With HSE06 hybrid DFT, we obtain for O on N's site in alpha-Si3N4 (space group P31c) (on the 6c site with 3 Si neighbours at a mean 1.73 Å) (remark: this charge state isn't settled) a nearest-neighbour O–Si distance, charge state -3 of 1.83 Å and an off-center displacement of O (charge state -3) of 1.61 Å.